* YAsS (space group Pnma): PET-MAD-S 1.6 (machine-learned potential) mean atomic volume 21 Å^3/atom
* WMoS3Te (space group R3m), neutral S_Mo, calculated in a cell of 24 atoms: r2SCAN+rVV10 average outward breathing displacement of the defect's nearest neighbours 0.089 Å, maximum atomic displacement in the host lattice 0.117 Å
* YFBr2 (space group P6_3/mmc): r2SCAN+D3(BJ) mean atomic volume 24 Å^3/atom
* intermetallic Ti3Rh4Au(10-10) surface (space group R-3m), 6.3 Å slab: v2-sregTM work function φ 4.2 eV
* intermetallic ScHfIrCu(1 1 0) surface (space group F-43m), 9.1 Å slab: DFT-PBEsol density of states within about 0.2 eV of the Fermi energy 0.700 states/eV per atom
* zirconium oxide Zr2O (space group P-3m1), (11-20) surface plane, 4.9 Å slab: SevenNet-l3i5 (machine-learned potential) surface energy 0.9 J m-2
* thallium manganese aluminum fluoride TlMnAlF6 (space group P312): PBE0-1/3 calculated largest energy gap near the Fermi level 7.132 eV, calculated HOMO-LUMO gap 7.132 eV, maximum local spin moment 4.497 μ_B
* In3Bi3Se8 (space group R-3m): DFT-PBEsol density of states within about 0.4 eV of the Fermi energy 0.245 states/eV per atom
* vanadium thallium fluoride VTlF2, (11-20) film, thickness t ≈ 10 Å (ordered-cell indices): DFT-r2SCAN work function φ 2.9 eV
* LaYAu4 (space group P4/mmm), (110) surface, 10.6 Å film: DFT-r2SCAN density of states within about 0.2 eV of the Fermi energy 0.483 states/eV per atom
* Ag6AsPO6 (space group R3): WC electron effective mass m* 0.98 m_0
* Ga5Al2As6Sb (space group R3m), neutral Ga vacancy (site 4 of 5), 42-atom cell, from the pure elements: DFT-HSE06 (remark: doubtful: it includes the strain energy of another functional's geometry) formation energy E_f 4.0 eV
* BaCuMnSe3 (space group Cmcm), (110) surface, 3.8 Å film: r2SCAN+SOC valence band maximum below the vacuum level 4.6 eV
* intermetallic Rh3Co7(1 1 0) surface (space group Amm2), 3.9 Å slab: DFT-PBEsol total magnetic moment per atom 1.6 Bohr magnetons per atom
* MgCd3Zn2S6 (space group P31m), (10-10) surface, 6.0 Å film: DFT-HSE06 calculated band gap Eg 3.5 eV
* strontium copper platinum germanide SrCuPtGe2 (space group I-4m2), (1 0 0) surface plane, 12.9 Å slab: DFT-r2SCAN average nearest-neighbour interatomic distance 2.594 Å, film thickness measured between the outermost atomic centers 11.35 Å, minimum interatomic distance 2.442 Å